At the r2SCAN level, SnLiF3 (R3m) shows an effective mass of electrons in the (001) plane of 0.56 m₀ and an electron effective mass along [001] of 0.59 m₀. According to r2SCAN+rVV10, Ba2SeS (I4_1/amd) has an effective mass of electrons in the (001) plane of 0.41 m₀ and an electron effective mass along [001] of 0.48 m₀.